Computed values

We ran r2SCAN+rVV10 on SiMe3(NEt2) adsorbed on dried amorphous SiO2, with strained, exposed Si and 1.4 free OH per nm² (non-dissociative adsorption, θ = 0.69 nm⁻²) (remark: one small patch, and a learned potential made the glass; the surface is metastable, as it has a lower form) and found that its adsorption-induced deformation energy of the surface is 1.31 eV, its adsorbate deformation energy is 0.56 eV, its interaction energy between the distorted adsorbate and distorted surface is -3.55 eV and its change in nonlocal dispersion energy on adsorption is -0.63 eV. When W(CO)6(ads) on surface-fluorinated monoclinic-phase HfO2(-111) with 18.3 F per 100 Å² (non-dissociative adsorption, θ = 0.76 nm⁻²) is calculated with r2SCAN+rVV10 (remark: the surface is metastable, as it has a lower form; a bond of the surface opens), the adsorption-induced deformation energy of the surface is 0.34 eV, the adsorbate deformation energy is 0.08 eV, the interaction energy between the distorted adsorbate and distorted surface is -1.14 eV and the change in nonlocal dispersion energy on adsorption is -0.48 eV. When SiHMe3 adsorbed on bare α-Al2O3(0001) (non-dissociative adsorption, θ = 0.73 nm⁻²) is calculated with r2SCAN+rVV10 (remark: at best metastable, as a reacted form is lower in r2SCAN+rVV10), the adsorption-induced deformation energy of the surface is 0.19 eV, the adsorbate deformation energy is 0.10 eV, the interaction energy between the distorted adsorbate and distorted surface is -1.27 eV and the change in nonlocal dispersion energy on adsorption is -0.30 eV. We ran r2SCAN+rVV10 on PhSH adsorbed on Si(100)-(2×1), with one OH and one H on each dimer, and every OH on the same side of the row (coverage 0.85 per nm², intact) and found that its adsorption-induced deformation energy of the surface is 0.11 eV, its adsorbate deformation energy is 0.02 eV, its interaction energy between the distorted adsorbate and distorted surface is -0.76 eV and its change in nonlocal dispersion energy on adsorption is -0.32 eV.